Within DFT-LDA, the (010) surface of MnAl2 in Fddd (7.9 Å film) is found to have a calculated VBM–CBM gap of 0.00 eV.